Calculated properties

formula; symmetry; case; method; remark; result
MnIr2Al4; -; (0001)-cut slab, thickness ≈ 13 Å, indices referred to the ordered cell, Ga substituted for the outermost Al; HSE06; -; "electronic DOS in a window of about ±0.2 eV centered on the Fermi energy 0.303 states/eV per atom; spin polarisation of the electronic states near the Fermi level -41.32 %; highest spin moment of any atom 3.892 μ_B"
BaCu2P2; I4/mmm; -; r2SCAN; -; electronic DOS in a window of about ±0.2 eV centered on the Fermi energy 0.495 states/eV per atom
RuCoCu; -; (10-10)-cut slab, approximately 9 Å thick, with Ni on the outermost Cu sites; HSE06; -; "electronic DOS in a window of about ±0.2 eV centered on the Fermi energy 0.355 states/eV per atom; spin polarisation of the electronic states near the Fermi level -18.64 %; highest spin moment of any atom 2.308 μ_B"
Ca2C2At; C2/c; -; HSE06; -; electronic DOS in a window of about ±0.2 eV centered on the Fermi energy 0.413 states/eV per atom
Zr2IrP (001); P21/m; 7.1 Å slab; r2SCAN; -; electronic DOS in a window of about ±0.2 eV centered on the Fermi energy 0.453 states/eV per atom
VMo3; Fm-3m; (110) surface, 4.4 Å film; LDA; -; electronic DOS in a window of about ±0.2 eV centered on the Fermi energy 1.284 states/eV per atom
U2PN2 (11-20); P-3m1; 3.7 Å slab; LDA; -; "electronic DOS in a window of about ±0.2 eV centered on the Fermi energy 2.439 states/eV per atom; spin polarisation of the electronic states near the Fermi level 87.91 %; highest spin moment of any atom 1.044 μ_B"
WVO4 (010); Pmn21; 9.4 Å slab; rev-vdW-DF2+U; -; "electronic DOS in a window of about ±0.2 eV centered on the Fermi energy 0.387 states/eV per atom; spin polarisation of the electronic states near the Fermi level 34.86 %; highest spin moment of any atom 1.857 μ_B"
Ti3TaIn2; P-3m1; (10-10) surface, 12.1 Å film; r²SCAN+SOC; -; electronic DOS in a window of about ±0.2 eV centered on the Fermi energy 0.958 states/eV per atom
MgMnRhPt (110); F-43m; 8.6 Å slab; HSE06; -; "electronic DOS in a window of about ±0.2 eV centered on the Fermi energy 0.250 states/eV per atom; spin polarisation of the electronic states near the Fermi level -19.90 %; highest spin moment of any atom 4.395 μ_B"
YbRu2Si2; -; (100)-cut slab, approximately 8 Å thick, with Fe on the outermost Ru sites; PBEsol; doubtful; electronic DOS in a window of about ±0.2 eV centered on the Fermi energy 1.716 states/eV per atom
CaMgIn (100); P4/nmm; 4.4 Å slab; rev-vdW-DF2; -; electronic DOS in a window of about ±0.2 eV centered on the Fermi energy 0.758 states/eV per atom
CoNi2Sn4 (110); C2/m; 7.6 Å slab; HSE03; -; electronic DOS in a window of about ±0.2 eV centered on the Fermi energy 0.555 states/eV per atom
PdNi3In6; P3m1; -; HSE06; -; electronic DOS in a window of about ±0.2 eV centered on the Fermi energy 0.264 states/eV per atom
CaCoMnGe2; I-4m2; -; GAM; -; "electronic DOS in a window of about ±0.2 eV centered on the Fermi energy 0.493 states/eV per atom; spin polarisation of the electronic states near the Fermi level 16.74 %; highest spin moment of any atom 3.000 μ_B"
Ta2V2CN3 (11-20); P3m1; 4.7 Å slab; PBEsol; -; electronic DOS in a window of about ±0.2 eV centered on the Fermi energy 0.510 states/eV per atom